Calculated properties

film of CaTa$_4$O$_{11}$ (10-12) (P6$_3$22) on Ba$_2$CaWO$_6$ (112) (I4/m) / r2SCAN+rVV10 with HSE06 band edges / valence-band offset (CaTa$_4$O$_{11}$ minus Ba$_2$CaWO$_6$): 0.47 eV / conduction-band offset (CaTa$_4$O$_{11}$ minus Ba$_2$CaWO$_6$): 1.18 eV
YGe (001) (Cmcm)/TaN (10-11) (P-62m) interface / r2SCAN+rVV10 / work per unit area to separate the interface into two free surfaces: 2.09 J/m2 / shortest nearest-neighbor distance across the interface: 2.18 Å / contact potential difference: -0.90 eV
YF$_3$ (010) covered by Cd (0001) / r2SCAN+rVV10 (remark: this method failed a lab check: a work of adhesion's change between two substrates) / reversible work per unit area to separate the interface into two free surfaces: 0.30 J/m2 / work of adhesion (limited to the metal's work of cohesion): 0.30 J/m2 / wetting angle θ: 110 degrees
Mn$_3$Ga (112) (I4/mmm)/SrAgP (10-12) (P6$_3$/mmc) interface / r2SCAN+rVV10 (remark: this method failed a lab check: work of separation) / work per unit area to separate the interface into two free surfaces: 1.82 J/m2
NbNi3 on AlGaAs2(001) / r²SCAN / interface energy per unit area: 0.91 J/m2
NbP (103) (I4$_1$md)/Nb$_2$B$_3$ (010) (Cmcm) interface / r2SCAN+rVV10 / work per unit area to separate the interface into two free surfaces: 4.21 J/m2 / shortest nearest-neighbor distance across the interface: 2.42 Å / contact potential difference: 0.82 eV
Tl$_3$Cu in contact with amorphous HfO$_2$ / r²SCAN (remark: a learned potential made the glass) / work function of the separated electrode: 3.447 eV / unrelaxed work of separation: 0.347 J/m2
HfSi on Si(111) / r²SCAN / interface energy per unit area: 0.96 J/m2
bilayer with WSSe on top of ZrS$_2$ / r2SCAN+rVV10 with HSE06 band edges (remark: this method failed a lab check: barrier for holes) / valence-band offset (ZrS$_2$ minus WSSe): -1.705 eV
GaSi in contact with amorphous HfSiO$_4$ / r²SCAN (remark: a learned potential made the glass) / work function of the separated electrode: 4.323 eV / unrelaxed work of separation: 0.768 J/m2
LaZn (110) (Pm-3m)/PbTiO$_3$ (100) (P4mm) interface / r2SCAN+rVV10 with HSE06 band edges (remark: this method failed a lab check: a barrier's change between two metals on one substrate) / electron barrier height: 0.21 eV / hole barrier height: 2.65 eV
crystalline Pt$_3$Al in contact with amorphous ZrO$_2$, with 2 interfacial O atoms per nm² / r²SCAN (remark: a learned potential made the glass; this method failed its lab check) / metal gate effective work function: 5.097 eV
indium replacing silicon at the interface between PtSi(110) and Si(111), impurity sheet density 0.65×10¹⁴ cm⁻² / r²SCAN (remark: an idealized interface; this method failed its lab check) / segregation energy relative to bulk silicon: -1.99 eV / segregation energy E$_{seg}$ from the PtSi interior: -0.89 eV / change in n-type Schottky barrier height (doped − undoped): 0.04 eV
Ag$_3$In/AlSb (001) stack / r2SCAN with HSE06 band edges (remark: this method failed its lab check) / electron barrier height: 0.94 eV / hole barrier height: 0.63 eV
NaH (100) (Fm-3m)/Lu$_2$Si$_2$O$_7$ (110) (C2/m) interface / r2SCAN+rVV10 / work per unit area to separate the interface into two free surfaces: 0.83 J/m2 / shortest nearest-neighbor distance across the interface: 2.22 Å / interface dipole potential: -1.21 eV
SrZr0.25Sn0.75O3/Ba0.5Sr0.5ZrO3 on SrZr0.25Sn0.75O3(001) / a dielectric-dependent hybrid + SOC (remark: this method failed a lab check: barrier for electrons) / conduction-band offset (Ba$_{0.5}$Sr$_{0.5}$ZrO$_3$ minus SrZr$_{0.25}$Sn$_{0.75}$O$_3$): 0.420 eV